Simulation summary

Task: estimate the MACE-MPA-0 (machine-learned potential) result for Ni9CuAg2 (C2/m, No. 12).
Answer: energy of formation 0.15 eV per atom

Task: estimate the PET-OMAD-S (machine-learned potential) result for Mg4GeSe4S (Cm, No. 8).
Answer: energy of formation -1.08 eV per atom

Task: estimate the DFT-HSE06 result for Ti3Ag5 (Amm2, No. 38).
Answer: energy of formation 0.11 eV per atom

Task: estimate the DFT-HSE06 result for TiRuNiAl (F-43m, No. 216).
Answer: energy of formation -0.79 eV per atom